Calculated properties

| compound | space group | system | functional | result |
|---|---|---|---|---|
| In1 Sb1 Zn1 | P4/nmm | - | r2SCAN | N(E) within ~0.2 eV of EF 0.334 states/eV per atom; free-carrier plasma energy averaged over all directions 5.741 eV; in-plane Drude plasma frequency 6.489 eV; ωp ∥ c 3.827 eV; ρ × λ (directional average) 14.90 10⁻¹⁶ Ω m²; ρλ perpendicular to the c-axis 11.81 10⁻¹⁶ Ω m² |
| Cu1 Ru1 | P-6m2 | constrained to the RuIr lattice | optB88-vdW | N(E) within ~0.2 eV of EF 1.462 states/eV per atom; Fermi velocity averaged over the Fermi surface 3.234 10⁵ m/s |